Calculated properties

Crystal & Case & Method & Remark & Estimated outward kinetic energy of the ejected SO3 after a recoil of 4.912 eV [eV] & Estimated outward kinetic energy of the ejected SO3 after a recoil of 8.186 eV [eV] \\
\hline
monolayer MoS2 with 5.7 O per nm² added & recoil ejection of SO3 from the surface, kick along the outward normal to the group SO3 as a whole with ligands that it shared with its neighbours, which has 1 S-Mo, 1 S-O and 1 O-Mo bonds to the surface and whose S lies 1.18 Å below the highest atom, 1.40 nm² cell at 0 K & r2SCAN molecular dynamics & not checked against measurements & 1.10 & 4.41 \\